Compound & Symmetry & Theory & Calculated band gap with spin-orbit coupling [eV] \\
\hline
zirconium telluride (Zr$_{2}$Te) & No. 12 & HSE06 & 0.00 \\
InHfTe2 & P-3m1 & r2SCAN+rVV10 & 0.00 \\